First-principles data

Within rev-vdW-DF2, adsorbed AlH2(acac) on the mixed Al/Sc-terminated Al3Sc(111) surface (acac: acetylacetonate) is found to have a zero-point energy change on adsorption (ΔZPE) of -0.03 eV, an adsorbate net charge from Bader charge analysis of -1.69 e, a ΔΦ_ads at an area of 1.16 nm² per adsorbate of -0.56 eV and a highest adsorbate normal-mode frequency (harmonic approximation) of 3070 cm-1.
Within rev-vdW-DF2, CH3F surface species on a NiSi2(111) slab with silicon termination is found to have a zero-point energy change on adsorption (ΔZPE) of 0.02 eV, an adsorbate net charge from Bader charge analysis of -0.03 e, a ΔΦ_ads at an area of 1.15 nm² per adsorbate of -0.21 eV and a highest adsorbate normal-mode frequency (harmonic approximation) of 3033 cm-1.
CH3NCH2 on the Si/Ti-terminated (0001) surface of Ti5Si3 was studied in rev-vdW-DF2 (remark: the program warned about an electronic state), where its zero-point energy change on adsorption (ΔZPE) equals 0.01 eV, its adsorbate net charge from Bader charge analysis equals -1.21 e, its ΔΦ_ads at an area of 1.44 nm² per adsorbate equals -0.52 eV and its highest adsorbate normal-mode frequency (harmonic approximation) equals 2985 cm-1.
Within rev-vdW-DF2, Al(C2H5)2Br adsorbate on Al-terminated γ-TiAl (110) (remark: some starts fell apart, so it may be short-lived) is found to have a zero-point energy change on adsorption (ΔZPE) of 0 eV, an adsorbate net charge from Bader charge analysis of -1.10 e, a ΔΦ_ads at an area of 1.37 nm² per adsorbate of 0.09 eV and a highest adsorbate normal-mode frequency (harmonic approximation) of 3000 cm-1.
Within rev-vdW-DF2, the MoOI4 adsorbate on the Si termination of hexagonal MoSi2(10-11) is found to have a zero-point energy change on adsorption (ΔZPE) of 0.02 eV, an adsorbate net charge from Bader charge analysis of -1.85 e, a ΔΦ_ads at an area of 1.07 nm² per adsorbate of 0.23 eV and a highest adsorbate normal-mode frequency (harmonic approximation) of 534 cm-1.
CH3F adsorbed on Si-terminated C54-TiSi2(111) was studied in rev-vdW-DF2, where its zero-point energy change on adsorption (ΔZPE) equals 0.02 eV, its adsorbate net charge from Bader charge analysis equals -0.04 e, its ΔΦ_ads at an area of 1.36 nm² per adsorbate equals -0.18 eV and its highest adsorbate normal-mode frequency (harmonic approximation) equals 3027 cm-1.
Within rev-vdW-DF2, CH4 adsorbed on Ni/Si-terminated NiSi(111) is found to have a zero-point energy change on adsorption (ΔZPE) of 0.02 eV, an adsorbate net charge from Bader charge analysis of -0.02 e, a ΔΦ_ads at an area of 1.16 nm² per adsorbate of -0.04 eV and a highest adsorbate normal-mode frequency (harmonic approximation) of 3056 cm-1.
TiCl4 on the N/Ti-terminated (100) surface of TiN was studied in rev-vdW-DF2, where its zero-point energy change on adsorption (ΔZPE) equals 0.03 eV, its adsorbate net charge from Bader charge analysis equals -0.90 e, its ΔΦ_ads at an area of 1.07 nm² per adsorbate equals 1.20 eV and its highest adsorbate normal-mode frequency (harmonic approximation) equals 354 cm-1.
Within rev-vdW-DF2, CH3CH2CHCH2* on Rh(211) is found to have a zero-point energy change on adsorption (ΔZPE) of -0.02 eV, an adsorbate net charge from Bader charge analysis of -0.07 e, a ΔΦ_ads at an area of 1.07 nm² per adsorbate of -0.79 eV and a highest adsorbate normal-mode frequency (harmonic approximation) of 3041 cm-1.
CO2 on the Al/Ir-terminated (110) surface of IrAl was studied in rev-vdW-DF2, where its zero-point energy change on adsorption (ΔZPE) equals 0.02 eV, its adsorbate net charge from Bader charge analysis equals -1.36 e, its ΔΦ_ads at an area of 1.02 nm² per adsorbate equals 0.40 eV and its highest adsorbate normal-mode frequency (harmonic approximation) equals 1297 cm-1.
Within rev-vdW-DF2, RuO4* on Ru(10-11) (remark: some starts fell apart, so it may be short-lived) is found to have a zero-point energy change on adsorption (ΔZPE) of -0.03 eV, an adsorbate net charge from Bader charge analysis of -2.25 e, a ΔΦ_ads at an area of 0.93 nm² per adsorbate of 0.29 eV and a highest adsorbate normal-mode frequency (harmonic approximation) of 586 cm-1.
Within rev-vdW-DF2, CF4* on Mo(110) is found to have a zero-point energy change on adsorption (ΔZPE) of 0.02 eV, an adsorbate net charge from Bader charge analysis of -0.05 e, a ΔΦ_ads at an area of 1.12 nm² per adsorbate of -0.08 eV and a highest adsorbate normal-mode frequency (harmonic approximation) of 1189 cm-1.
AlHI2 adsorbed on Al-terminated theta-CuAl2(001) was studied in rev-vdW-DF2, where its zero-point energy change on adsorption (ΔZPE) equals 0.04 eV, its adsorbate net charge from Bader charge analysis equals -1.18 e, its ΔΦ_ads at an area of 1.46 nm² per adsorbate equals 0.20 eV and its highest adsorbate normal-mode frequency (harmonic approximation) equals 1303 cm-1.
Within rev-vdW-DF2, SiCl3F adsorbed on Si-terminated MnP-type RhSi(011) (axes b < a < c) is found to have a zero-point energy change on adsorption (ΔZPE) of 0.02 eV, an adsorbate net charge from Bader charge analysis of -0.05 e, a ΔΦ_ads at an area of 1.58 nm² per adsorbate of 0.03 eV and a highest adsorbate normal-mode frequency (harmonic approximation) of 896 cm-1.
Within rev-vdW-DF2, Hhfac adsorbed on Ir(211) (Hhfac: hexafluoroacetylacetone (enol)) is found to have a zero-point energy change on adsorption (ΔZPE) of -0.01 eV, an adsorbate net charge from Bader charge analysis of -0.59 e, a ΔΦ_ads at an area of 1.82 nm² per adsorbate of 0.16 eV and a highest adsorbate normal-mode frequency (harmonic approximation) of 3190 cm-1.
BCl3* on Cu(111) was studied in rev-vdW-DF2, where its zero-point energy change on adsorption (ΔZPE) equals -0.02 eV, its adsorbate net charge from Bader charge analysis equals -0.53 e, its ΔΦ_ads at an area of 0.9 nm² per adsorbate equals 0.03 eV and its highest adsorbate normal-mode frequency (harmonic approximation) equals 628 cm-1.
Within rev-vdW-DF2, CH4 adsorbed on Si-terminated ZrSi2(021) (axes c < a < b) is found to have a zero-point energy change on adsorption (ΔZPE) of 0.02 eV, an adsorbate net charge from Bader charge analysis of -0.02 e, a ΔΦ_ads at an area of 0.92 nm² per adsorbate of -0.05 eV and a highest adsorbate normal-mode frequency (harmonic approximation) of 3055 cm-1.
SiH2(CH3)2* on Co(0001) was studied in rev-vdW-DF2 (remark: some starts fell apart, so it may be short-lived), where its zero-point energy change on adsorption (ΔZPE) equals 0 eV, its adsorbate net charge from Bader charge analysis equals -0.04 e, its ΔΦ_ads at an area of 0.85 nm² per adsorbate equals -0.04 eV and its highest adsorbate normal-mode frequency (harmonic approximation) equals 3014 cm-1.
NH3 on the Al/Co-terminated (110) surface of CoAl was studied in rev-vdW-DF2, where its zero-point energy change on adsorption (ΔZPE) equals 0.11 eV, its adsorbate net charge from Bader charge analysis equals 0.10 e, its ΔΦ_ads at an area of 0.91 nm² per adsorbate equals -0.91 eV and its highest adsorbate normal-mode frequency (harmonic approximation) equals 3425 cm-1.
Within rev-vdW-DF2, SiCl2 adsorbed on Ru/Si-terminated CsCl-type RuSi(110) is found to have a zero-point energy change on adsorption (ΔZPE) of 0.04 eV, an adsorbate net charge from Bader charge analysis of 0.10 e, a ΔΦ_ads at an area of 0.97 nm² per adsorbate of 0.41 eV and a highest adsorbate normal-mode frequency (harmonic approximation) of 505 cm-1.
Within rev-vdW-DF2, SiCl2 on the Co/Si-terminated (100) surface of CoSi is found to have a zero-point energy change on adsorption (ΔZPE) of 0.04 eV, an adsorbate net charge from Bader charge analysis of -0.10 e, a ΔΦ_ads at an area of 1.17 nm² per adsorbate of 0.25 eV and a highest adsorbate normal-mode frequency (harmonic approximation) of 490 cm-1.
Within rev-vdW-DF2, C6H6/t-WSi2(112) (Si-terminated) is found to have a zero-point energy change on adsorption (ΔZPE) of 0 eV, an adsorbate net charge from Bader charge analysis of -1.01 e, a ΔΦ_ads at an area of 1.24 nm² per adsorbate of -0.36 eV and a highest adsorbate normal-mode frequency (harmonic approximation) of 3083 cm-1.
SiH3F/IrSi(011), Si-terminated, axes b < a < c was studied in rev-vdW-DF2 (remark: some starts fell apart, so it may be short-lived), where its zero-point energy change on adsorption (ΔZPE) equals 0.01 eV, its adsorbate net charge from Bader charge analysis equals -0.02 e, its ΔΦ_ads at an area of 1.57 nm² per adsorbate equals 0.14 eV and its highest adsorbate normal-mode frequency (harmonic approximation) equals 2198 cm-1.
Within rev-vdW-DF2, NH3 surface species on an Al3Ta(110) slab with aluminum termination is found to have a zero-point energy change on adsorption (ΔZPE) of 0.1 eV, an adsorbate net charge from Bader charge analysis of -0.05 e, a ΔΦ_ads at an area of 1.4 nm² per adsorbate of -0.68 eV and a highest adsorbate normal-mode frequency (harmonic approximation) of 3415 cm-1.
Within rev-vdW-DF2, SiH2I2 surface species on a Mo3Si(110) slab with silicon termination (remark: some starts fell apart, so it may be short-lived) is found to have a zero-point energy change on adsorption (ΔZPE) of -0.02 eV, an adsorbate net charge from Bader charge analysis of -0.47 e, a ΔΦ_ads at an area of 1.35 nm² per adsorbate of 0.17 eV and a highest adsorbate normal-mode frequency (harmonic approximation) of 1481 cm-1.
H2O adsorbed on Mo/N-terminated β-Mo2N(001) was studied in rev-vdW-DF2, where its zero-point energy change on adsorption (ΔZPE) equals 0.08 eV, its adsorbate net charge from Bader charge analysis equals -0.01 e, its ΔΦ_ads at an area of 1.08 nm² per adsorbate equals -0.33 eV and its highest adsorbate normal-mode frequency (harmonic approximation) equals 3602 cm-1.
Al(CH3)Cl2 adsorbed on Al/Rh-terminated RhAl(110) was studied in rev-vdW-DF2 (remark: some starts fell apart, so it may be short-lived), where its zero-point energy change on adsorption (ΔZPE) equals 0 eV, its adsorbate net charge from Bader charge analysis equals -0.05 e, its ΔΦ_ads at an area of 1.01 nm² per adsorbate equals 0.02 eV and its highest adsorbate normal-mode frequency (harmonic approximation) equals 3020 cm-1.
O2 on the Hf/N-terminated (100) surface of HfN was studied in rev-vdW-DF2 (remark: the program warned about an electronic state), where its zero-point energy change on adsorption (ΔZPE) equals 0.05 eV, its adsorbate net charge from Bader charge analysis equals -1.25 e, its ΔΦ_ads at an area of 1.03 nm² per adsorbate equals 0.73 eV and its highest adsorbate normal-mode frequency (harmonic approximation) equals 827 cm-1.
CH3 on the Co/Si-terminated (110) surface of CoSi2 was studied in rev-vdW-DF2, where its zero-point energy change on adsorption (ΔZPE) equals 0.16 eV, its adsorbate net charge from Bader charge analysis equals -0.62 e, its ΔΦ_ads at an area of 1.21 nm² per adsorbate equals -0.16 eV and its highest adsorbate normal-mode frequency (harmonic approximation) equals 3006 cm-1.
Within rev-vdW-DF2, C2H6 surface species on a Mo5Si3(110) slab with silicon termination is found to have a zero-point energy change on adsorption (ΔZPE) of 0.01 eV, an adsorbate net charge from Bader charge analysis of -0.04 e, a ΔΦ_ads at an area of 1.01 nm² per adsorbate of -0.07 eV and a highest adsorbate normal-mode frequency (harmonic approximation) of 3005 cm-1.
Within rev-vdW-DF2, cyclo[CH(SiH3)CHCHCHCH] adsorbed on Sc/Si-terminated ScSi(010) (axes c < a < b) (remark: the program warned about an electronic state) is found to have a zero-point energy change on adsorption (ΔZPE) of -0.07 eV, an adsorbate net charge from Bader charge analysis of -1.17 e, a ΔΦ_ads at an area of 1.16 nm² per adsorbate of 0.38 eV and a highest adsorbate normal-mode frequency (harmonic approximation) of 3119 cm-1.
TaBr3 surface species on a TaSi2(10-12) slab with silicon termination was studied in rev-vdW-DF2 (remark: the surface itself rearranges), where its zero-point energy change on adsorption (ΔZPE) equals 0.03 eV, its adsorbate net charge from Bader charge analysis equals -0.22 e, its ΔΦ_ads at an area of 1.53 nm² per adsorbate equals 0.18 eV and its highest adsorbate normal-mode frequency (harmonic approximation) equals 220 cm-1.